Crystal  Space group  System  Functional  Remark  Result
LiNbO3-type TaLiO<sub>3</sub>  -  magnesium atom occupying a tantalum lattice site (Mg<sub>Ta</sub>)  r2SCAN meta-GGA  the spin is unsure  number of unpaired electrons in the +3 charge state 2; number of unpaired electrons in the +1 charge state 0.0; number of unpaired electrons in the 0 charge state 1; number of unpaired electrons in the -1 charge state 0.0; number of unpaired electrons in the -3 charge state 0.0
wurtzite CdSe  P6<sub>3</sub>mc  boron atom occupying a selenium lattice site (B<sub>Se</sub>)  r2SCAN+rVV10  the spin is unsure  number of unpaired electrons in the +3 charge state 0.0; number of unpaired electrons in the 0 charge state 3; μ_B in the PAW sphere at defect charge state q = 0 0.72 μB
ordered In<sub>0.125</sub>Al<sub>0.875</sub>N  Cm  zirconium atom occupying an indium lattice site (Zr<sub>In</sub>), alloy with an ordered atomic arrangement  r2SCAN meta-GGA  -  number of unpaired electrons in the +1 charge state 0.0; number of unpaired electrons in the 0 charge state 1
tetragonal TiBaO<sub>3</sub>  -  gallium atom occupying a barium lattice site (Ga<sub>Ba</sub>)  r2SCAN meta-GGA  the perfect host is probably unstable at 0 K  number of unpaired electrons in the +1 charge state 0.0; number of unpaired electrons in the 0 charge state 1; number of unpaired electrons in the -1 charge state 0.0
beta-Si3N4  P63/m  Nb on Si's site  r2SCAN meta-GGA  the spin is unsure  number of unpaired electrons in the +1 charge state 0.0; number of unpaired electrons in the 0 charge state 1; number of unpaired electrons in the -1 charge state 2; number of unpaired electrons in the -2 charge state 1; number of unpaired electrons in the -3 charge state 0.0; number of unpaired electrons in the -4 charge state 1
cubic GaSb  -  tantalum atom occupying a gallium lattice site (Ta<sub>Ga</sub>)  r2SCAN+rVV10  the spin is unsure  number of unpaired electrons in the +1 charge state 1; number of unpaired electrons in the 0 charge state 2; μ_Ta in the PAW sphere at defect charge state q = +1 0.68 μB; μ_Ta in the PAW sphere at defect charge state q = 0 1.19 μB
GeSi3  P-4m2  interstitial Ta, an ordered alloy  r2SCAN meta-GGA  the spin is unsure; a lower state may be missing  number of unpaired electrons in the 0 charge state 1; μ_Ta in the PAW sphere at defect charge state q = 0 0.28 μB
alpha-quartz SiO<sub>2</sub>  P3<sub>2</sub>21  copper atom occupying a silicon lattice site (Cu<sub>Si</sub>)  r2SCAN meta-GGA  the spin is unsure  number of unpaired electrons in the +1 charge state 4; number of unpaired electrons in the 0 charge state 3; number of unpaired electrons in the -1 charge state 2; number of unpaired electrons in the -2 charge state 1; μ_Cu in the PAW sphere at defect charge state q = +1 1.07 μB; μ_Cu in the PAW sphere at defect charge state q = 0 1.11 μB
C-type Y<sub>2</sub>O<sub>3</sub>  -  magnesium interstitial (Mg<sub>i</sub>)  r2SCAN meta-GGA  the spin is unsure; a lower state may be missing  number of unpaired electrons in the +2 charge state 0.0; number of unpaired electrons in the +1 charge state 1; number of unpaired electrons in the 0 charge state 2
zinc-blende GaP  F-43m  vanadium (V, which isn't a vacancy) on Ga's site  r2SCAN meta-GGA  -  number of unpaired electrons in the 0 charge state 2; number of unpaired electrons in the -1 charge state 3; μ_V in the PAW sphere at defect charge state q = 0 1.84 μB; μ_V in the PAW sphere at defect charge state q = -1 2.24 μB
wurtzite GaN  P63mc  interstitial Pt  r2SCAN meta-GGA  the spin is unsure; a lower state may be missing  number of unpaired electrons in the +4 charge state 0.0; number of unpaired electrons in the +2 charge state 0.0; number of unpaired electrons in the +1 charge state 1; number of unpaired electrons in the 0 charge state 0.0; μ_Pt in the PAW sphere at defect charge state q = +1 0.29 μB
YAG (Al<sub>5</sub>Y<sub>3</sub>O<sub>12</sub>)  Ia-3d  magnesium interstitial (Mg<sub>i</sub>)  r2SCAN meta-GGA  a lower state may be missing  number of unpaired electrons in the +2 charge state 0.0; number of unpaired electrons in the +1 charge state 1
ScAl7N8  Cm  Si on Al's site, an ordered alloy, on the 4b site with 4 N neighbours at a mean 1.89 Å  r2SCAN meta-GGA  -  number of unpaired electrons in the +1 charge state 0.0; number of unpaired electrons in the 0 charge state 1
zinc-blende Ge<sub>0.5</sub>Si<sub>0.5</sub>  F-43m  iridium atom occupying a germanium lattice site (Ir<sub>Ge</sub>)  r2SCAN meta-GGA  -  number of unpaired electrons in the +1 charge state 0.0; number of unpaired electrons in the 0 charge state 1; number of unpaired electrons in the -1 charge state 0.0; μ_Ir in the PAW sphere at defect charge state q = 0 0.22 μB
zinc-blende ZnSe  F-43m  interstitial Ni  r2SCAN meta-GGA  a lower state may be missing  number of unpaired electrons in the +2 charge state 2; number of unpaired electrons in the +1 charge state 1; number of unpaired electrons in the 0 charge state 0.0; μ_Ni in the PAW sphere at defect charge state q = +2 1.30 μB; μ_Ni in the PAW sphere at defect charge state q = +1 0.78 μB
rhombohedral MoS<sub>2</sub>  -  chlorine atom occupying a sulfur lattice site (Cl<sub>S</sub>), substitutional site 3a, coordination number 3 with Mo ligands, mean bond length at the site 2.40 Å  r2SCAN+rVV10  the spin is unsure  number of unpaired electrons in the +1 charge state 0.0; number of unpaired electrons in the 0 charge state 1; μ_Cl in the PAW sphere at defect charge state q = 0 0.05 μB
zinc-blende InP  F-43m  carbon interstitial (C<sub>i</sub>)  r2SCAN+rVV10  the spin is unsure; a lower state may be missing  number of unpaired electrons in the +2 charge state 0.0; number of unpaired electrons in the +1 charge state 1; number of unpaired electrons in the 0 charge state 2
Al<sub>3</sub>YN<sub>4</sub>  Cm  silicon atom occupying a nitrogen lattice site (Si<sub>N</sub>), alloy with ordered site occupancy, 2a crystallographic site with 4 adjacent aluminum atoms, 2.02 Å away on average  r2SCAN meta-GGA  a lower state may be missing  number of unpaired electrons in the -1 charge state 0.0
c-BN  -  aluminum interstitial (Al<sub>i</sub>)  r2SCAN meta-GGA  the spin is unsure; a lower state may be missing; the guest may have taken a host atom's site  number of unpaired electrons in the +3 charge state 0.0; number of unpaired electrons in the +1 charge state 0.0; number of unpaired electrons in the 0 charge state 1; number of unpaired electrons in the -1 charge state 0.0; μ_Al in the PAW sphere at defect charge state q = 0 0.03 μB
tungstenite (WS<sub>2</sub>)  P6<sub>3</sub>/mmc  bromine atom occupying a sulfur lattice site (Br<sub>S</sub>)  r2SCAN+rVV10  -  number of unpaired electrons in the +1 charge state 0.0; number of unpaired electrons in the 0 charge state 1; μ_Br in the PAW sphere at defect charge state q = 0 0.07 μB
zinc-blende AlP  F-43m  Co on Al's site  r2SCAN meta-GGA  -  number of unpaired electrons in the +1 charge state 1; number of unpaired electrons in the 0 charge state 2; number of unpaired electrons in the -1 charge state 3; μ_Co in the PAW sphere at defect charge state q = +1 1.07 μB; μ_Co in the PAW sphere at defect charge state q = 0 1.80 μB; μ_Co in the PAW sphere at defect charge state q = -1 2.21 μB
cubic Sc<sub>2</sub>O<sub>3</sub>  Ia-3  copper atom occupying a scandium lattice site (Cu<sub>Sc</sub>), substitutional site 8a, coordination number 6 with O ligands, mean bond length at the site 2.12 Å  r2SCAN meta-GGA  the spin is unsure  number of unpaired electrons in the +2 charge state 0.0; number of unpaired electrons in the +1 charge state 1; number of unpaired electrons in the 0 charge state 2; number of unpaired electrons in the -1 charge state 1; number of unpaired electrons in the -2 charge state 0.0; μ_Cu in the PAW sphere at defect charge state q = +1 0.45 μB
ordered Ga<sub>0.125</sub>Al<sub>0.875</sub>N  Cm  tantalum atom occupying a gallium lattice site (Ta<sub>Ga</sub>), alloy with an ordered atomic arrangement  r2SCAN meta-GGA  the spin is unsure  number of unpaired electrons in the +2 charge state 0.0; number of unpaired electrons in the +1 charge state 1; number of unpaired electrons in the 0 charge state 2; number of unpaired electrons in the -1 charge state 3; μ_Ta in the PAW sphere at defect charge state q = +1 0.63 μB; μ_Ta in the PAW sphere at defect charge state q = 0 1.18 μB
HfSiO4  I41/amd  Sb on Hf's site  r2SCAN meta-GGA  -  number of unpaired electrons in the +1 charge state 0.0; number of unpaired electrons in the 0 charge state 1; number of unpaired electrons in the -1 charge state 0.0
inverse spinel SnZn<sub>2</sub>O<sub>4</sub>  P4<sub>1</sub>22  gold atom occupying a zinc lattice site (Au<sub>Zn</sub>), 4c Wyckoff site, 4 O neighbors, mean distance 1.99 Å  r2SCAN meta-GGA  the spin is unsure  number of unpaired electrons in the +2 charge state 3; number of unpaired electrons in the +1 charge state 2; number of unpaired electrons in the 0 charge state 1; number of unpaired electrons in the -1 charge state 0.0; μ_Au in the PAW sphere at defect charge state q = +2 0.83 μB; μ_Au in the PAW sphere at defect charge state q = +1 0.74 μB
ferroelectric orthorhombic ZrO<sub>2</sub>  -  platinum atom occupying a zirconium lattice site (Pt<sub>Zr</sub>)  r2SCAN meta-GGA  the spin is unsure  number of unpaired electrons in the +2 charge state 2; number of unpaired electrons in the +1 charge state 1; number of unpaired electrons in the 0 charge state 0.0; number of unpaired electrons in the -1 charge state 1; number of unpaired electrons in the -2 charge state 0.0; number of unpaired electrons in the -4 charge state 0.0
baddeleyite-type HfO<sub>2</sub>  -  sodium atom occupying a hafnium lattice site (Na<sub>Hf</sub>)  r2SCAN meta-GGA  -  number of unpaired electrons in the -1 charge state 0.0; number of unpaired electrons in the -2 charge state 1; number of unpaired electrons in the -3 charge state 0.0
rutile MgF<sub>2</sub>  -  copper interstitial (Cu<sub>i</sub>)  r2SCAN meta-GGA  the spin is unsure; a lower state may be missing  number of unpaired electrons in the +3 charge state 2; number of unpaired electrons in the +2 charge state 1; number of unpaired electrons in the +1 charge state 0.0; number of unpaired electrons in the 0 charge state 1; number of unpaired electrons in the -1 charge state 0.0; μ_Cu in the PAW sphere at defect charge state q = +3 1.15 μB
ZrPbO<sub>3</sub>  Pbam  sodium atom occupying a zirconium lattice site (Na<sub>Zr</sub>)  r2SCAN meta-GGA  -  number of unpaired electrons in the -2 charge state 1; number of unpaired electrons in the -3 charge state 0.0
α-Al2O3  R-3c  Ce on Al's site  r2SCAN meta-GGA  -  number of unpaired electrons in the +1 charge state 0.0; number of unpaired electrons in the 0 charge state 1; μ_Ce in the PAW sphere at defect charge state q = 0 0.96 μB
Al<sub>7</sub>BN<sub>8</sub>  Cm  zinc atom occupying an aluminum lattice site (Zn<sub>Al</sub>), chemically ordered alloy, 4b site, 4 N neighbors, mean bond length 1.90 Å  r2SCAN meta-GGA  -  number of unpaired electrons in the +3 charge state 0.0; number of unpaired electrons in the +2 charge state 1; number of unpaired electrons in the -1 charge state 0.0; μ_Zn in the PAW sphere at defect charge state q = +2 0.06 μB
CuAu-I GaAlAs2  -  substitutional Bi impurity at the Al site, ordered alloy  r2SCAN meta-GGA  -  number of unpaired electrons in the +2 charge state 0.0; number of unpaired electrons in the +1 charge state 1; number of unpaired electrons in the 0 charge state 0.0; μ_Bi in the PAW sphere at defect charge state q = +1 -0.01 μB